Calculated properties

[WC] K₂SF₆ (Fm-3m): effective mass of electrons = 1.47 m_e
[TASK] NbAlO₄ (Pnc2) (remark: doubtful): effective mass of electrons = 3.55 m_e
[DFT (PBEsol)] GaInF₆ (R-3): effective mass of electrons = 0.50 m_e
[r2SCAN meta-GGA] Sn₃CdZnO₈ (Cm): effective mass of electrons = 0.25 m_e